The (103) face of Ir3Si [I4/mcm, #140] was studied in r²SCAN, where its surface energy equals 2.75 J/m². Within r²SCAN, the (010) face of wolframite-type scandium tantalate is found to have a surface energy of 1.05 J/m². Within GGA-PBEsol, the (103) face of BaCo2Ge2 [I4/mmm, #139] (spin-unpolarized) is found to have a surface energy of 1.11 J/m². The (102) face of Sr3Ti2O6 [I4/mmm, #139] was studied in r²SCAN (remark: perhaps lowered by a distortion), where its surface energy equals 1.06 J/m². The (110) surface of Na2CuP [Cmcm] was studied in r2SCAN+rVV10, where its surface energy equals 0.63 J/m². The (101) surface of Zn3TeS2 [Cc] was studied in r²SCAN, where its surface energy equals 0.41 J/m². Within r2SCAN+rVV10, the (110) face of MgCdZn2Te4 [I-42m, #121] is found to have a surface energy of 0.42 J/m². Within r²SCAN, the (310) face of Li2BaSiTe4 [I-42m, #121] is found to have a surface energy of 0.38 J/m². Within r²SCAN, the (001) face of LaAgNb2O7 [I-4m2, #119] (remark: may be polar) is found to have a surface energy of 1.09 J/m². The (11-21) face of Fe7Co2 [P-3m1, #164] was studied in r²SCAN, where its surface energy equals 2.79 J/m². Within r²SCAN, the (201) face of Cd2Ge2Sb3N [C2, #5] is found to have a surface energy of 0.46 J/m². Within r2SCAN+rVV10, the (10-11) surface of Au2Sb3 [R-3m] is found to have a surface energy of 0.61 J/m².